When the band of the bend of CH bonded to two C and Hf (mixed with the rock of CH3 bonded to N; the 3rd highest in wavenumber of 6 such; 2 modes per cell) at the reacting site after the step O-H* + HfCp(NMe2)3 → O-Hf(C5H5)(NMe2)2* + HNMe2 on α-cristobalite SiO2(101) with 4.9 single silanols per nm² (1.6 nm² cell) is calculated with rev-vdW-DF2 (remark: not checked against measurements; the product may have lower forms), the infrared intensity (per cell, field normal to the surface) is 1.2 km/mol.
When the band of the antisymmetric Si-H stretch of SiH3 bonded to Si (one mode per cell) at the reacting site after the step Si2H6(g) → Si2H5* + H* (at the two atoms of one dimer (bare Si and bare C)) on clean Si(001)-2×1 (2.4 nm² cell) is calculated with r2SCAN+rVV10 (remark: not checked against measurements; this method's intensities are noisy on Si and Ge, and weak ones by twofold or more; the product may have lower forms), the infrared intensity (per cell, field normal to the surface) is 40 km/mol.
We ran r2SCAN+rVV10 on the band of the bend of OH bonded to two Hf (mixed with the bend of OH bonded to three Hf; the 4th highest in wavenumber of 5 such; one mode per cell) at the reacting site after the step O-H* + HfCl4 → O-HfCl3* + HCl on hydroxylated (001) surface of monoclinic HfO₂ with 7.6 bridging OH groups per nm² (1.1 nm² cell) (remark: not checked against measurements; the product may have lower forms; less sure, as it couples to atoms that were held) and found that its infrared intensity (per cell, field normal to the surface) is 5.1 km/mol.
We ran rev-vdW-DF2 on the band of the scissor of CH2 bonded to C and N (mixed with the antisymmetric deformation of CH3 bonded to C; 3 modes per cell) at the reacting site after the step Ge-H* + Hf(NEtMe)4 → Ge-Hf(NEtMe)3* + HNEtMe on Ge(100)-(2×1):H with one H bonded to each Ge of every dimer (1.3 nm² cell) (remark: not checked against measurements; the product may have lower forms) and found that its infrared intensity (per cell, field normal to the surface) is 1.5 km/mol.
When the band of the Al-N stretch of NH bonded to Al and Hf (mixed with the motion of the slab's own bonds; one mode per cell) at the reacting site after the step N-H* + Hf(NMe2)4 → N-Hf(NMe2)3* + HNMe2 on AlN(10-10), with one NH2 on each top Al and one H on each top N (0.9 nm² cell) is calculated with DFT (PBEsol) (remark: not checked against measurements; the product may have lower forms), the infrared intensity (per cell, field normal to the surface) is 4.7 km/mol.
We ran r2SCAN+rVV10 on the band of the bend of NH bonded to two Si (mixed with the antisymmetric Si-N stretch of NH bonded to two Si; the higher in wavenumber of 2 such; 9 modes per cell) on β-Si3N4(0001) with 6.0 NH2 and 6.0 NH per nm² (1.5 nm² cell) (remark: not checked against measurements) and found that its infrared intensity (per cell, field normal to the surface) is 130 km/mol.
When the band of the bend of OH bonded to two Al (the 2nd highest in wavenumber of 3 such; 2 modes per cell) at the reacting site before the step O-H* + SiCl4 → O-SiCl3* + HCl on hydroxyl-covered (0001) face of alpha-Al₂O₃ with 15.3 bridged OH groups/nm² (1.4 nm² cell) is calculated with rev-vdW-DF2 (remark: not checked against measurements; less sure, as it couples to atoms that were held), the infrared intensity (per cell, field normal to the surface) is 4.7 km/mol.
We ran DFT (PBEsol) on the band of the bend of OH bonded to three Zn (mixed with the bend of OH bonded to Mo and Zn; the lower in wavenumber of 2 such; one mode per cell) at the reacting site after the step O-H* + MoO2Cl2 → O-MoO2Cl* + HCl on hydroxylated wurtzite ZnO(0001), with 5.6 bridging OH per nm² (1.1 nm² cell) (remark: not checked against measurements; the slab has an unscreened polarization field; the product may have lower forms) and found that its infrared intensity (per cell, field normal to the surface) is 1.4 km/mol.
When the band of the up-and-down vibration of H bonded to three Mo (mixed with the in-plane vibration of H bonded to three Mo; one mode per cell) at the reacting site before the step Br* + H* → HBr (earlier: HBr dissociates at a bond to H) on bare (110)-oriented Mo (1.1 nm² cell) is calculated with r2SCAN+rVV10 (remark: not checked against measurements), the infrared intensity (per cell, field normal to the surface) is 0.2 km/mol.